DFT results

Compound & Space group & Functional & ΔH_f [eV/atom] \\
\hline
Cu2 In1 Mg1 & Fm3̄m & PET-OMat-S (machine-learned potential) & -0.08 \\
In1 Mg1 Ni1 Pd1 & F4̄3m & BLYP & -0.37 \\
Ag2 Al1 Sc2 & Cmmm & r2SCAN & -0.31 \\
Ag1 Hg1 I1 S1 & Pmma & AM05 & -0.22 \\